- Cu2InAlS4 (P-3m1, #164): GGA-PBE me* 0.34 m_0